First-principles data

When FeCrO(PO4) (space group C2/c) is calculated with r2SCAN+U, the maximum local magnetic moment is 3.50 μB, the magnetization is 0.00 T and the energy change from FM to the most stable non-FM ordering is -15 meV per magnetic atom.